Calculated properties

crystal	symmetry	system	method	result
Ga4AlP5	R3m	(11-20) surface, 7.6 Å film	LDA	nearest-neighbor distance averaged over all atoms 2.314 Å; slab thickness between the outermost nuclei 6.210 Å; minimum interatomic distance 2.300 Å
PdSi (001)	P2₁3, #198	film thickness 7.2 Å	PBEsol	nearest-neighbor distance averaged over all atoms 2.453 Å; slab thickness between the outermost nuclei 5.530 Å; minimum interatomic distance 2.399 Å
Mo	-	(110)-cut slab, thickness ≈ 9 Å, Ta substituted for the outermost Mo	PBE	nearest-neighbor distance averaged over all atoms 2.731 Å; vertical distance between the top and bottom atoms 6.744 Å; distance from a substituent to the closest unsubstituted atom of the slab 2.761 Å
GeBiSbTe₄	Pm, #6	nanosheet, 2 monolayers	rev-vdW-DF2	nearest-neighbor distance averaged over all atoms 2.982 Å; vertical distance between the top and bottom atoms 25.16 Å; average layer-to-layer distance 13.97 Å
rock-salt LuN (001)	-	film thickness 11.9 Å	PBE	nearest-neighbor distance averaged over all atoms 2.301 Å; slab thickness between the outermost nuclei 9.336 Å; minimum interatomic distance 2.281 Å
BiLi₃ (0001)	P6₃/mmc, #194	film thickness 8.5 Å	PBE	nearest-neighbor distance averaged over all atoms 2.728 Å; slab thickness between the outermost nuclei 6.652 Å; minimum interatomic distance 2.670 Å
CuNi₂Ir (110)	Pmmm, #47	film thickness 8.4 Å	PBEsol	nearest-neighbor distance averaged over all atoms 2.508 Å; slab thickness between the outermost nuclei 6.351 Å; minimum interatomic distance 2.477 Å
RhNi2Al3	C2/m	(001) surface, 12.4 Å film	PBEsol	nearest-neighbor distance averaged over all atoms 2.461 Å; slab thickness between the outermost nuclei 10.49 Å; minimum interatomic distance 2.386 Å